Calculated properties

| compound | space group | case | theory | result |
|---|---|---|---|---|
| Ta3Nb4Fe | P4/mmm | alternating spin-up and spin-down (001) planes | r2SCAN | net magnetic moment μ 0.00 μB per atom |
| YNi | P63/mmc | - | r2SCAN | electronic density of states near the Fermi level (within about 0.2 eV) 0.537 states/eV per atom |